First-principles data

[BLYP+D3(BJ)] Ba4Zn2PNAs2 (Pm), biaxially strained by -0.5% in the (001) plane: calculated smallest direct gap = 0.662 eV
[DFT-HSE06] MgZn3Hg2Te6 (C2): calculated smallest direct gap = 1.481 eV
[optB88-vdW] bismuth sulfide (Pccn), biaxially strained by +1.6% in the (001) plane: calculated smallest direct gap = 1.664 eV [lab value: Bi2S3 (Pnma): smallest direct gap 1.7 eV (electrodeposited film)]
[DD-r2SCANH+SOC] CsRbK2Pt2Te4 (C2), +1% biaxial strain in the (010) plane: calculated smallest direct gap = 2.271 eV
[AM05] CaLiAs (P-6m2): calculated smallest direct gap = 1.054 eV
[DFT-HSE06] Ge3SeTe2 (Pmmn): calculated smallest direct gap = 0.717 eV
[r2SCANh] cadmium zirconate (R-3c): calculated smallest direct gap = 3.895 eV
[DFT-PBEsol] ordered Al2Te1.5S1.5 (Cm): calculated smallest direct gap = 2.331 eV
[GW (G0W0 from PBE)] CsCdCO3F (P-6m2): calculated smallest direct gap = 3.319 eV
[rVV10] oxammite (C2H10N2O5), (100)-plane biaxial strain: +2.4%, cell clamped out of plane: calculated smallest direct gap = 3.337 eV
[DFT-HSE06] ordered CaAl1.5Ga0.5Se4 (Pm): calculated smallest direct gap = 3.717 eV
[DSH] C10F8 (P21/c), pressure: 0.5 GPa: calculated smallest direct gap = 5.872 eV